We ran LDA (VWN) on ordered W₀.₅Mo₀.₅ [Cmmm, No. 65] and found that its calculated bandgap is 0.00 eV.
We ran PBEsol on Cu2Al2S3Se [C2] (remark: doubtful) and found that its a-axis length is 11.86 Å and its average nearest-neighbor distance at the 4-coordinate Al site is 2.305 Å.
We ran GFN1-xTB (tight binding) on 2H-Si₀.₅Ge₀.₅ and found that its energy relative to the Pm phase is 26.51 meV per atom.
When HfTi3O8 [C2/m] (+2% biaxial strain in the (100) plane) is calculated with SCAN, the calculated smallest direct gap is 2.378 eV.